Simulation summary

Compound; Space group; System; Method; Remark; Result
monoclinic HfO2; P21/c; N–N complex (NO–NO), at O sites with 3 Hf neighbors (average 2.08 Å) and 3 Hf neighbors (average 2.08 Å), spin moment 2 μB in the +2 charge state and 1 μB in the +1 charge state; HISS; "the spin is unsure; the host also self-traps holes; such values missed their lab check"; emission FWHM at 0 K for hole capture in charge state +1 0.60 eV
(101) surface of α-cristobalite SiO2 with 4.9 Q³ silanols per nm²; -; reaction O-H* + Si(OMe)4 → O-Si(OMe)3* + MeOH (first ligand exchange), A_cell = 1.63 nm²; rev-vdW-DF2//r2SCAN+rVV10; "r2SCAN+rVV10 missed its lab check on barriers; a higher saddle may lie on the way"; "activation energy Ea measured from the adsorbed state 1.02 eV; TS energy relative to isolated reactants 0.00 eV; ΔE‡_rev (adsorbed products → TS) 0.84 eV"